crystal & space group & case & method & remark & log₁₀ of the permeability Φ (atoms m⁻¹ s⁻¹) at 100 °C & log₁₀ of the permeability Φ (atoms m⁻¹ s⁻¹) at 400 °C & log₁₀ of the permeability Φ (atoms m⁻¹ s⁻¹) at 800 °C \\
\hline
cubic niobium & #229 & Cl diffusing interstitially, p(HCl) = p(H$_{2}$) = 1 bar, assuming a dilute solution and no compound formation & r2SCAN + harmonic transition-state theory & not checked against measurements & -19.3 & -3.1 & 4.5 \\
RhAl & Pm-3m & S migration by the interstitial mechanism, under 1 bar of S2, as if the solution stayed dilute and no compound formed & RPBE + harmonic transition-state theory on rescaled r2SCAN geometries and vibrations & not checked against measurements; the small cell strains the interstitial, raising its energy; the small cell strains the saddle, raising its energy & -53.9 & -22.1 & -7.3 \\
tetragonal TaTiN$_{2}$ & #141 & F diffusing interstitially, direction of maximum diffusivity, only weakly anisotropic, in 1 bar HF + 1 bar H$_{2}$, extrapolated from the dilute limit ignoring compound formation & PBEsol + harmonic transition-state theory on rescaled r2SCAN geometries and vibrations & not checked against measurements; the real crystal is probably full of vacancies, unlike this ideal one & -60.2 & -25.4 & -9.2 \\
tetragonal titanium trialuminide & #139 & Ar diffusing interstitially, Ar sitting on an Al site, Al displaced, fastest direction, in-plane (001), Ar at 1 bar, Henry's-law dilute limit, compound formation neglected & r2SCAN+rVV10 + harmonic transition-state theory on rescaled r2SCAN geometries and vibrations & not checked against measurements; the lowest interstitial has a host atom off its site, which may take a high barrier to reach; in the undisturbed crystal it would dissolve less, bind to vacancies much more strongly and perhaps move faster; one saddle of the network is mostly a move of host atoms, with an assumed prefactor; reaching this path from the most stable site may cost more & -115.3 & -56.9 & -29.8 \\
hexagonal vanadium aluminum carbide & #194 & O diffusing interstitially, along the fastest axis, parallel to the (001) plane, H$_{2}$O and H$_{2}$ partial pressures of 1 bar each, dilute-solution approximation, compound formation neglected & PBEsol + harmonic transition-state theory on rescaled r2SCAN geometries and vibrations & not checked against measurements; one saddle of the network is mostly a move of host atoms, with an assumed prefactor; beyond the dilute limit, so only a formal value & 3.4 & 10.8 & 14.5 \\
cubic cobalt monosilicide & #198 & S diffusing interstitially, S$_{2}$ atmosphere at 1 bar, treated as a dilute solid solution with no compound precipitation & RPBE + harmonic transition-state theory on rescaled r2SCAN geometries and vibrations & not checked against measurements; the small cell strains the interstitial, raising its energy; the small cell strains the saddle, raising its energy & -68.8 & -30.9 & -13.3 \\
WN & Pm-3m & S migration by the interstitial mechanism, at rest S takes a site of N and pushes that atom out, under 1 bar each of H2S and H2, as if the solution stayed dilute and no compound formed & PBEsol + harmonic transition-state theory on rescaled r2SCAN geometries and vibrations & not checked against measurements; the lowest interstitial has a host atom off its site, which may take a high barrier to reach; in the undisturbed crystal it would dissolve less, bind to vacancies more strongly and perhaps move faster; one saddle of the network is mostly a move of host atoms, with an assumed prefactor; a lower path may have been missed & -76.9 & -34.0 & -13.9 \\
orthorhombic titanium monosilicide & #62 & He diffusing interstitially, along the fastest direction [010], He pressure of 1 bar, assuming a dilute solution and no compound formation & r2SCAN + harmonic transition-state theory & not checked against measurements & -42.3 & -16.5 & -4.5 \\
trigonal diniobium nitride & #162 & O diffusing interstitially, along the fastest axis, parallel to the (001) plane, H$_{2}$O and H$_{2}$ partial pressures of 1 bar each, dilute-solution approximation, compound formation neglected & RPBE + harmonic transition-state theory on rescaled r2SCAN geometries and vibrations & not checked against measurements & -5.6 & 5.9 & 11.3 \\
tetragonal molybdenum disilicide & #139 & P diffusing interstitially, via kick-out of Si by P, along the fastest direction [001], p(P2) = 1 bar, assuming a dilute solution and no compound formation & r2SCAN+rVV10 + harmonic transition-state theory on rescaled r2SCAN geometries and vibrations & not checked against measurements & -62.3 & -26.4 & -9.6 \\
cubic trimolybdenum silicide & #223 & Cl diffusing interstitially, p(HCl) = p(H$_{2}$) = 1 bar, assuming a dilute solution and no compound formation & r2SCAN + harmonic transition-state theory & not checked against measurements; one hop wasn't confirmed by a DFT saddle, so a barrier may be higher & -103.4 & -49.8 & -24.9 \\
NiSi2 & Fm-3m & He migration by the interstitial mechanism, on the way He takes a site of Si and pushes that atom out, under 1 bar of He, as if the solution stayed dilute and no compound formed & RPBE + harmonic transition-state theory on rescaled r2SCAN geometries and vibrations & not checked against measurements; a lower path may have been missed & -47.7 & -19.0 & -5.7 \\